{"formula": "β-Ga2O3", "sg": "C2/m", "case": "Fe on Ga's site next to Li on Ga's site, charge +1, spin 3, on the Ga site with 4 O at a mean 1.84 Å and the Ga site with 6 O at a mean 2.00 Å, about C1 symmetry, nucleus: Ga with 4 O at 1.82 to 1.90 Å, 5.42 Å from the atom with the most spin", "xc": "PBEsol on HSE06 geometries", "remark": "not a gapped ground state in this method; the isotropic part lacks core polarization", "A_iso(⁶⁹Ga) [MHz]": -12.2, "⁶⁹Ga anisotropic hyperfine parameter b (A∥ = a + 2b) [MHz]": 0.23}
{"formula": "zincblende AsGa", "case": "Pd_{Ga} center, charge -1, spin 1, about C3v symmetry, nucleus: Ga with 4 As at 2.45 to 2.47 Å, 3.95 Å from the atom with the most spin, mean of 6 alike", "xc": "HSE", "remark": "the ground state is unsure; sensitive to the k-mesh; the isotropic part lacks core polarization", "A_iso(⁶⁹Ga) [MHz]": 21.8, "⁶⁹Ga anisotropic hyperfine parameter b (A∥ = a + 2b) [MHz]": 2.82}
{"formula": "wurtzite GaN", "sg": "P63mc", "case": "Ca on Ga's site next to Ge on Ga's site, charge +1, spin 1/2, about C1 symmetry, nucleus: Ga with 4 N at 1.92 to 1.96 Å, 1.96 Å from the atom with the most spin, the lower in isotropic coupling's size of 2 such", "xc": "DD-PBE0 on HSE06 geometries", "remark": "the isotropic part lacks core polarization", "A_iso(⁶⁹Ga) [MHz]": -93.2, "⁶⁹Ga anisotropic hyperfine parameter b (A∥ = a + 2b) [MHz]": 1.80}
{"formula": "zincblende GaP", "case": "P_{Ga} center, charge -1, spin 1/2, about C3v symmetry, nucleus: Ga with 4 P at 2.32 to 2.38 Å, 4.66 Å from the atom with the most spin, mean of 3 alike", "xc": "r²SCAN on HSE06 geometries", "remark": "the isotropic part lacks core polarization; in a test radical the isotropic part was over 25% off the all-electron value", "A_iso(⁶⁹Ga) [MHz]": -5.06, "⁶⁹Ga anisotropic hyperfine parameter b (A∥ = a + 2b) [MHz]": 0.38}